We ran DFT (r2SCAN) on the (10-10) surface of TiCr2AlC2 (P63/mmc) (ending in 0.5 Al (out of TiAl) over Cr (out of CrC), C (out of CrC), TiAl0.5 (out of TiAl) and CrC) and found that its isotropic part of the surface stress tensor (positive for tension) is 1.8 N/m. We ran DFT (r2SCAN) on the (113) surface of W3Al8 (C2/m) (ending in W over WAl8) and found that its isotropic part of the surface stress tensor (positive for tension) is 2.3 N/m. When the (102) surface of Pt2ZnAl (P4/mmm) (ending in Pt2ZnAl over Pt2ZnAl) is calculated with DFT (r2SCAN), the isotropic part of the surface stress tensor (positive for tension) is 3.9 N/m. When the (100) surface of In2GeSe4 (C2/m) (ending in half a plane of Ge over Se) is calculated with r2SCAN+rVV10, the isotropic part of the surface stress tensor (positive for tension) is 0.2 N/m. We ran DFT (r2SCAN) on a (101̄0)-oriented Ge₂Ir₃La surface (P6/mmm) (outermost layer a half layer of Ir, subsurface Ge) and found that its isotropic part of the surface stress tensor (positive for tension) is 1.8 N/m.